DFT results

According to r²SCAN+rVV10, hexagonal CuMgP (space group P63mc, no. 186) has an E_form of -0.46 eV/atom.

At the HSE06 hybrid DFT level, substitutional Fe on the Si site (Fe_Si) in orthorhombic HgCu2SiS2Se2 (space group Fmm2, no. 42) (1 of 4 replaced) shows a calculated largest energy gap near the Fermi level of 0.776 eV, a calculated E_gap (HOMO-LUMO) of 0.000 eV, a total spin magnetic moment of the cell of 4 μ_B and a largest single-site spin moment (m_max) of 3.712 μ_B.